Formula; Space group; Case; Functional; Remark; Result
CsRbSe; #216; -; hybrid DFT (HSE06); -; minimum optical phonon frequency ω_min at the Γ point (imaginary modes negative) 65.74 1/cm
MnCdZnO₃; #164; -; SevenNet-l3i5 (machine-learned potential); not the ground state; volume 12 A^3/atom
NaAgYInI₆; #146; biaxially strained by -1% in the (0001) plane; DFT (r2SCAN); without LO-TO splitting; highest-frequency Γ mode without LO–TO splitting 160 1/cm
Sr4CdAg3In4; Pm; -; SevenNet-0 (machine-learned potential); -; B0 34 GPa
Rb₂CN₂; #12; -; DFT (r2SCAN); doubtful; harmonic average of the effective mass of holes over crystal directions 2.655 m₀
Nb2Se3Te; P-6m2; -; SCAN+rVV10; -; formation enthalpy -0.8 eV atom⁻¹
ordered Hf₀.₅Zr₁.₅NiGa₃; #160; -; SevenNet-0 (machine-learned potential); -; B0 138 GPa
Ba₃Si₅; #189; -; PET-OMAD-S (machine-learned potential); -; "modulus of rigidity (Hill average) 29.84 GPa; Hill Young's modulus EH 72.32 GPa; elastic modulus C11 83.73 GPa; elastic modulus C12 19.24 GPa; elastic modulus C13 26.28 GPa; elastic modulus C33 66.14 GPa"
ordered WTaSi₃.₅Ge₀.₅; #107; -; DFT (PBEsol); -; volume 14 A^3/atom
YAuO2; R-3m; -; DFT (LDA); -; volume 16 A^3/atom
CoNi₃Te₄O₄; #107; -; DFT (PBEsol); -; "density 6.413 g/cm3; mean nearest-neighbor separation 2.089 Å; a-axis lattice constant 5.235 Å; c-axis length 15.29 Å; mean Ni–neighbor distance (4 nearest neighbors) 1.924 Å; mean Co–neighbor distance (4 nearest neighbors) 1.874 Å"
ordered Sn₀.₀₆₂₅Ge₀.₇₅Si₀.₁₈₇₅; #156; -; HISS; -; "theoretical direct band gap 0.550 eV; harmonic average of the effective mass of holes over crystal directions 0.182 m₀"